First-principles data

| Crystal | Symmetry | Case | Functional | Remark | Result |
|---|---|---|---|---|---|
| CuAl2 | I4/mcm | Os migration by the vacancy mechanism, on Al's site, paired with a vacancy of Al, rich limits set by the pure elements or spontaneous vacancies, ignoring other compounds | optB86b-vdW on r2SCAN geometries | the same calculation in r2SCAN missed its lab check; diffusion in real samples may be far faster | diffusion activation energy at the equilibrium vacancy concentration under Cu-rich conditions 1.93 eV; diffusion activation energy at the equilibrium vacancy concentration under Al-rich conditions 2.18 eV |
| Si₄O₅N₂-covered Si(001) | - | Si atom (bonded to 1 F at 1.58 Å, 2 O at 1.64 to 1.66 Å and 1 N at 1.76 Å; bonded to the added F; 2.5 Å into the amorphous Si4O5N2 from the interface) at an O vacancy with added 2 F (charge 0; 1.5 Å into the amorphous Si4O5N2 from the interface) in a stack | DFT-HSE06 | one small model of the interface | ground-state Si partial charge from intrinsic atomic orbitals 1.81 e |
| H/Si(111) (initially one H atop each surface Si) with 0.9 × 10¹⁴ cm⁻² of the H replaced by I | - | recoil ejection of I from the surface, kick along the outward normal to the I atom, which has 1 I-Si bond to the surface and is outermost, 1.15 nm² cell at 0 K, one trajectory after a recoil of 4.247 eV | r2SCAN molecular dynamics | - | iodine height increase Δh at 20.59 fs 0.51 angstrom; iodine height increase Δh at 44.79 fs 1.03 angstrom; iodine height increase Δh at 73.39 fs 1.53 angstrom; iodine height increase Δh at 108.59 fs 2.01 angstrom; iodine height increase Δh at 156.99 fs 2.51 angstrom |
| hafnia | Pca2₁ | N-for-O substitution (N(O)), on the O site with 3 Hf neighbours at a mean 2.10 Å, net spin 0 μB at charge +1 and 1 μB at charge 0 | DFT-HSE06 | - | mass-weighted lattice relaxation ΔQ between the +1 and 0 charge states 6.16 amu^½ Å; largest atom displacement on changing charge state, +1/0 0.83 angstrom |
| the reaction NH3* → NH2* + H* on Ir(100) | - | - | rev-vdW-DF2 | this method missed its lab check | ETS − EIS, with the adsorbed reactant as initial state 1.06 eV; transition-state energy referenced to the vapour-phase reactant -0.32 eV |
| Cr at the Σ17 (530)[001] symmetric tilt boundary in bcc Mo | - | one solute atom per 0.87 nm² | DFT-r2SCAN | not checked against measurements | solute energy at the most stable free-surface site on either side of the fracture, relative to substitutional solution in bulk Mo (negative = segregates) -0.88 eV |
| third transition state in the aqueous cleavage of the Sn-O bond of SnF3-OSi(OH)3 (a cluster model of a silicate of Sn) by H3PO4 | - | 3 further explicit waters, etchant at 1 mol/L, a path on which the metal first binds the new group; at this point: Sn-O breaks | ωB97M-V/SMD//B3LYP-D4 | - | Sn–O(leaving group) Wiberg bond index 0.12; intrinsic atomic orbital (IAO) charge on the Sn center 2.09 e; IAO partial charge of the leaving oxygen atom -0.87 e |
| titanium adatom defect on an unsupported 2H-WSe₂ monolayer with 4% in-plane biaxial tensile strain | - | - | DFT-HSE06 | a shallow level, mostly set by the cell's size; depends on the cell's size; the same atoms are lower as another defect; such values missed their lab check | charge-state transition level (1+/0) referenced to the VBM 1.03 eV; charge-state transition level (1+/0) under the CBM 0.46 eV; ε(+1/0) vs. vacuum -4.56 eV |
| clean W(110) single-crystal surface | - | ordered monolayer of the alcohol C10H5F17O (R-OH → RO* + ½ H2, R = 1H,1H,2H,2H-perfluorodecyl), 2.83 molecules per nm², 1 per cell | rev-vdW-DF2 | not checked against measurements | ΔE_rxn per molecule (vs uncoated surface + gas, negative if favourable) -2.27 eV; SAM formation energy per area vs the unfunctionalized surface and gas-phase precursor (favorable when negative) -6.4 eV/nm²; bare-substrate work function 5.08 eV |
| AlInSSe₂ in a single α-In₂Se₃-type layer with bottom-up stacking Se, Al, S, In, Se | - | the polar form is the one with its fourfold metal below, uniform polarization reversal at fixed lattice, starting with the fourfold metal below and sixfold above, s is the path length over all atoms | r2SCAN+rVV10 | not checked against measurements | electrostatic potential difference Δφ at reaction coordinate s = 0.33 Å, vacuum above minus below -1.60 V; electrostatic potential difference Δφ at reaction coordinate s = 0.66 Å, vacuum above minus below -1.50 V; electrostatic potential difference Δφ at reaction coordinate s = 0.99 Å, vacuum above minus below -1.37 V; electrostatic potential difference Δφ at reaction coordinate s = 1.33 Å, vacuum above minus below -1.18 V; electrostatic potential difference Δφ at reaction coordinate s = 1.75 Å, vacuum above minus below -0.82 V; electrostatic potential difference Δφ at reaction coordinate s = 2.1 Å, vacuum above minus below -0.44 V |
| TiSi2 | Fddd | Rh migration by the vacancy mechanism, starting from Rh on Si's site and a vacancy of Si, whose lowest pair has Rh moved to Ti's site, axes a < b < c | DFT-r2SCAN | not checked against measurements; the host rearranges differently round the pair and the lone vacancy | solute–vacancy binding energy (positive = attractive) 1.30 eV |
| (101)-oriented α-cristobalite SiO₂ with a single-silanol surface concentration of 4.9 × 10¹⁴ cm⁻² | - | Mo atom (in C4H13MoN2O; bonded to 2 N and O, and to O of the surface) of the adsorbed product of the step O-Mo(NMe2)3* + H2O → O-Mo(NMe2)2(OH)* + HNMe2 (earlier: Mo(NMe2)4 binds at O-H and loses NMe2 as HNMe2), coverage 0.61 per nm² | r2SCAN on r2SCAN+rVV10 geometries | not fully relaxed in its magnetic state; the product may have lower forms | Bader effective charge of molybdenum in the ground state 1.97 e; Bader charge of Mo with the core hole (hole charge included) 1.82 e; screening electrons gained by the adsorbate with the core hole (Bader count, which overstates charge transfer) 0.24 |
| cyclo[CH₂CH₂CH₂CHCHCH](ads) on Rh(100) | - | - | optB88-vdW//rev-vdW-DF2 | the same calculation in rev-vdW-DF2 missed its lab check | formation energy (reference species: CH₄(g), H₂(g)) 3.75 eV |
| wurtzite AlN | P63mc | Li on Al's site next to S on N's site, charge +2, spin 3/2, about C3v symmetry, nucleus: Al with 4 N at 1.87 to 1.89 Å, 1.89 Å from the atom with the most spin, mean of 6 alike | DFT-HSE06 | the ground state is unsure; the sign means little, as η is near 1 | ²⁷Al quadrupolar coupling constant -3.60 MHz; η 0.96 |
| hydroxylated wurtzite ZnO(0001), with 5.6 bridging OH per nm² | - | surface O atom (bonded to H and 2 Zn; donating an H bond to O; 0.1 Å above the adsorbate-free surface's top heavy atom) beside the adsorbed product of the step O-H* + Ga(NMe2)3 → O-Ga(NMe2)2* + HNMe2, coverage 0.92 per nm² | r2SCAN on r2SCAN+rVV10 geometries | the slab has an unscreened polarization field; the product may have lower forms; less sure, as electrons probably drifted into a level that the hole pulls down | Bader charge of O with the core hole (hole charge included) -0.82 e |
| zinc-blende aluminium phosphide | - | Ar interstitial (Arᵢ), with the pure elements as reservoirs | DFT-HSE06 | a lower state may be missing; not checked against measurements | defect formation energy E^f for a mid-gap Fermi level 5.49 eV; favored charge state for the Fermi level at the gap center 0.00 e; formation energy at the VBM for charge state 0 5.49 eV |
| amorphous oxide of In and Zn in the atomic ratio 1:3 | - | Zn atom (bonded to 4 O; 3.46 Å from the defect) at an O vacancy holding two H (charge 0; as two H on metals; the missing O was bonded to 1 In and 3 Zn; nearest metals In at 2.0 Å, Zn at 2.1 Å, Zn at 2.1 Å, Zn at 2.3 Å and In at 3.3 Å) | HSE06 on r2SCAN geometries | such values missed their lab check; a learned potential made the glass | C_Q(⁶⁷Zn) 14.5 MHz |
| CH₄(ads) → CH₃(ads) + H(ads) over CH₃-precovered (7.7 per nm²) Al/Co-terminated CoAl(110) | - | 0.91 nm² cell | r2SCAN+rVV10//rev-vdW-DF2 | the same calculation in rev-vdW-DF2 missed its lab check on clean surfaces' barriers; the barrier may be too high, as the path starts above the reactants' lowest state; the program warned about an electronic state; the slab's lower magnetic state isn't used | ETS − EIS, with the adsorbed reactant as initial state 1.30 eV; transition-state energy referenced to the vapour-phase reactant 1.15 eV; coverage-induced shift of the transition-state energy from its clean-surface value, both relative to the gas phase 0.77 eV |
| zinc-blende gallium(III) phosphide | F4̄3m | As interstitial (Asᵢ), charge -1 | DFT-PBEsol | from a small supercell, whose images affect the defect strongly | minimum arsenic–phosphorus separation r_min 2.31 angstrom; bond-stretching force constant k between As and its nearest P neighbor 8.7 eV/Å²; minimum arsenic–gallium separation r_min 2.34 angstrom; bond-stretching force constant k between As and its nearest Ga neighbor 9.3 eV/Å²; As–Ga distance to the 2nd nearest Ga atom 2.40 angstrom; k_stretch(As–Ga) for the 2nd closest Ga atom to As 7.4 eV/Å² |
| monoclinic zirconium dioxide | - | Os-for-Zr substitution (Os(Zr)), charge -1, spin 1/2, about C1 symmetry, nucleus: Zr with 7 O at 2.04 to 2.29 Å, 3.34 Å from the atom with the most spin | PBEsol on HSE06 geometries | hardly checked against measurements for such a metal; the isotropic part lacks core polarization | b(⁹¹Zr) (axial hf coupling, A∥ = a + 2b) -0.90 MHz |
| reaction Al(Me-amd)(C2H5)2* → Al(C2H5)2* + Me-amd* on Al/Cu-terminated η2-CuAl(001) (axes b < c < a) | - | Me-amd: N,N'-dimethylacetamidinate | rev-vdW-DF2 | this method puts whole depositions too far uphill | reaction energy at infinite separation of the adsorbed species -0.26 eV |
| polar orthorhombic (Pca21) Hf0.5Zr0.5O2 with Sc on 6.25% of the cation sites and Cl on 3.12% of the anion sites | - | stress-free, one quasi-random Hf15Zr15Sc2O62Cl2 cell | DFT-HSE06 | - | εr^S (static, mean) 23.8; static relative permittivity εr along the long axis a at constant strain 20.5; b-axis static k value at fixed strain 24.9; ε33^S (static, polar axis c) 25.9 |
| adsorbed NO on Ru(0001) bearing 0.6 preadsorbed 4-isopropyltoluene (p-cymene) molecules per nm² | - | 1.59 nm² cell, cymene: p-cymene | r2SCAN+rVV10//rev-vdW-DF2 | the same calculation in rev-vdW-DF2 missed its lab check on clean surfaces | E_ads (negative if bound) -3.01 eV |
| amorphous oxide of Ga and Zn in the atomic ratio 1:1 | - | O atom (bonded to 2 Ga and 1 Zn; 2.79 Å from the defect) at an O vacancy (charge 0; the missing O was bonded to 2 Ga and 1 Zn; nearest metals Ga at 1.2 Å, Ga at 1.6 Å, Zn at 2.1 Å, Zn at 2.8 Å and Ga at 3.2 Å) | DFT-r2SCAN | not checked against measurements; a learned potential made the glass; with the core hole its sign may differ | O 1s BE shift (initial state only) vs. mean O BE of the defect-free film 0.08 eV; O 1s binding energy shift in the initial-state approximation, relative to the same atom without the defect -0.09 eV |
| WSi2 | I4/mmm | Zr migration by the vacancy mechanism, on W's site, paired with a vacancy of W | DFT-r2SCAN | - | Bader charge of Zr in the lowest-energy configuration 1.18 e; Zr magnetic moment in the lowest-energy configuration 0 Bohr magnetons; defect-induced volume change upon relaxation, lowest-energy state 4.8 Å^3; minimum Zr-Si distance in the ground state 2.64 angstrom; minimum Zr-W distance in the ground state 3.22 angstrom |
| cubic ZnS (F-43m) with Br on 6.25% of the S sites (1.6×10²¹ cm⁻³) | - | periodic array of neutral dopants, at the undoped r2SCAN lattice, no spin-orbit coupling | DFT-r2SCAN | not checked against measurements | theoretical Eg (undoped host) 2.704 eV |
| Co(CO)₃(NO)* → Co(CO)₃* + NO* on H-precovered, Si-terminated CoSi₂(111) (8.1 H/nm²) | - | 1.12 nm² cell | r2SCAN+rVV10//rev-vdW-DF2 | the same calculation in rev-vdW-DF2 missed its lab check on clean surfaces' barriers; counts from the reactant's rearranged layer; the top may be too high, as its layer is in a higher form than the reactant's; the clean surface's value is doubtful; DFT didn't follow the whole path; it binds differently on the clean surface | coverage-induced shift of the transition-state energy from its clean-surface value, both relative to the gas phase -0.26 eV |
| a regular Si-Si bond near the interface of SiO2 on relaxed Si0.5Ge0.5(001) | - | 0.7 Å into the Si0.5Ge0.5 from interface 2, total charge 0, reaction: Si-Si + HF → Si-F + H-Si | HISS + transition-state theory with a kT/h prefactor | one path at one site in one model; not checked against measurements | log10 of the ZPE-corrected forward rate constant in s⁻¹ at 125 °C -7.8; log10 of the ZPE-corrected forward rate constant in s⁻¹ at 400 °C 0.9; base-10 logarithm of the reverse rate constant (s⁻¹) including zero-point energy at 125 °C -10.5; base-10 logarithm of the reverse rate constant (s⁻¹) including zero-point energy at 400 °C -0.7 |
| gaseous BaI | - | name: barium monoiodide | binary-encounter-Bethe (BEB) theory on Hartree-Fock orbitals with an ωB97M-V threshold | this method missed its lab check; too low, as an outer core shell is left out | σ_max (total electron-impact ionization) 13.1 Å² |
| amorphous Al₂O₃/amorphous InGaZnO₄ heterostructure | - | Ga atom (bonded to 3 O at 1.79 to 1.83 Å and 1 F at 1.93 Å; bonded to the added F; 0.6 Å into the amorphous InGaZnO4 from the interface) at an O vacancy with added 2 F (charge 0; 2.4 Å into the amorphous Al2O3 from the interface) in a stack | PBEsol ΔSCF on HSE06 geometries | atoms' shifts narrowly missed their lab check; one small model of the interface | Ga 2p CLS vs. mean BE inside defect-free a-InGaZnO₄ 0.32 eV; initial-state part of ΔEB(Ga 2p) w.r.t. the mean EB of interior sites in amorphous InGaZnO₄ with the defect absent 0.09 eV; final-state shift ΔEFS(Ga 2p) vs. the mean line inside a-InGaZnO₄ without the defect 0.23 eV |
| cubic Y2O3 | Ia-3 | Al on Y's site next to Si on Y's site, charge +1, on the Y site with 6 O at 2.28 Å and the Y site with 6 O at 2.25 to 2.33 Å, atom: Si with 4 O at 1.66 to 1.69 Å, part of the defect | r2SCAN ΔSCF | such values missed their lab check; the frozen core may make Si's shifts 10 to 20% too large | Si 2p core-level binding energy shift relative to substitutional Si on the Y site in charge state +1 -0.18 eV; initial-state term of ΔEB(Si 2p) (reference: Si on the Y site, defect charge +1) -0.20 eV; final-state screening term in ΔEB(Si 2p) relative to Si_Y(q = +1) 0.02 eV |
| SiMe3Cl adsorbed on hydroxylated MgO(111), with 13.1 bridging OH per nm² | - | coverage 1.09 per nm², intact | r2SCAN+rVV10 | - | E_def(surface) 0.06 eV; molecular deformation energy on adsorption 0.00 eV; interaction energy of the deformed adsorbate and surface -0.53 eV; non-local van der Waals contribution to the adsorption energy -0.30 eV |